Q: What does r2SCAN give for RbMnO4 (Pnma)?
A: The electron density-of-states effective mass is 5.6 m0, the effective density of states in the conduction band at 300 K is 3.4e+20 cm⁻³, the energy separation between the two lowest conduction bands is 0.00 eV, the hole effective mass is 7.8 m0, the DOS effective mass m*_DOS (holes) is 12 m0 and the valence band effective density of states Nv at 300 K is 1e+21 cm⁻³.